{"formula": "Hf4Ba5O13", "sg": "#139", "case": "+2% axial strain along [001] at fixed cross-section", "xc": "DFT-PBEsol", "effective mass of electrons [m0]": 0.49}
{"formula": "YAgSe2", "sg": "R-3m", "xc": "rVV10", "remark": "doubtful", "effective mass of electrons [m0]": 0.16}
{"formula": "C2H10N2O5", "sg": "P21212", "case": "at 8 GPa", "xc": "LAK", "effective mass of electrons [m0]": 1.39}
{"formula": "Al2PbCaO5", "sg": "#8", "xc": "DFT-PBEsol", "effective mass of electrons [m0]": 0.43}
{"formula": "Cu2MgSiSSe3", "sg": "#8", "xc": "DFT (r2SCAN)", "effective mass of electrons [m0]": 0.19}
{"formula": "ordered Cs0.4Na0.6Br", "sg": "#12", "xc": "mTASK", "effective mass of electrons [m0]": 0.71}
{"formula": "PtLa4O8", "sg": "#65", "xc": "r2SCAN+rVV10", "effective mass of electrons [m0]": 0.58}
{"formula": "Cd4BeS5", "sg": "#160", "xc": "DFT (r2SCAN)", "effective mass of electrons [m0]": 0.19}
{"formula": "C18H14O2Se2", "sg": "P-1", "case": "+0.75% biaxial strain in the (010) plane", "xc": "HSE06+D3(BJ)", "remark": "doubtful", "effective mass of electrons [m0]": 1.21}
{"formula": "Rb2SiH5F", "sg": "#107", "xc": "DFT (r2SCAN)", "effective mass of electrons [m0]": 0.57}
{"formula": "Al2Mg2Se5", "sg": "#164", "xc": "GLLB-SC", "effective mass of electrons [m0]": 0.23}
{"formula": "Sn3Ge2SiN8", "sg": "R3m", "case": "+1% uniaxial strain along [1-100]", "xc": "DFT-PBEsol", "effective mass of electrons [m0]": 0.20}
{"formula": "In3Al3P2As4", "sg": "P3m1", "xc": "DFT (r2SCAN)", "effective mass of electrons [m0]": 0.09}
{"formula": "SnCdPb2S4", "sg": "#160", "xc": "DFT (r2SCAN)", "remark": "doubtful", "effective mass of electrons [m0]": 0.20}
{"formula": "C30H18", "sg": "C2/c", "case": "at 8 GPa", "xc": "rVV10", "effective mass of electrons [m0]": 0.73}
{"formula": "C14H8Se2", "sg": "P21/c", "case": "+2% biaxial strain in the (100) plane", "xc": "rVV10", "effective mass of electrons [m0]": 2.15}